Calculated properties

We ran DFT-r2SCAN on Hf2AuSi2 in P4/mbm, tetragonal and found that its mean atoms-in-molecules (AIM) charge on Hf is 1.52 e, its mean atoms-in-molecules (AIM) charge on Au is -1.24 e and its mean atoms-in-molecules (AIM) charge on Si is -0.89 e.
We ran r2SCAN+rVV10 on PN4H8Cl in Pbcn, orthorhombic and found that its mean atoms-in-molecules (AIM) charge on P is 3.68 e, its mean atoms-in-molecules (AIM) charge on N is -1.66 e, its mean atoms-in-molecules (AIM) charge on H is 0.47 e and its mean atoms-in-molecules (AIM) charge on Cl is -0.77 e.
We ran DFT-r2SCAN on PdCuSb4 in P21/c, monoclinic and found that its mean atoms-in-molecules (AIM) charge on Pd is -0.55 e, its mean atoms-in-molecules (AIM) charge on Cu is -0.13 e and its mean atoms-in-molecules (AIM) charge on Sb is 0.17 e.
When C6H4KNO3 in P21/c, monoclinic is calculated with r2SCAN+rVV10, the mean atoms-in-molecules (AIM) charge on K is 0.89 e, the mean atoms-in-molecules (AIM) charge on C is 0.18 e, the mean atoms-in-molecules (AIM) charge on O is -0.80 e, the mean atoms-in-molecules (AIM) charge on N is 0.22 e and the mean atoms-in-molecules (AIM) charge on H is 0.06 e.